With DFT-r2SCAN, we obtain for Ni5GaBi in P4/mmm a cell volume per atom of 13.4 Å^3/atom.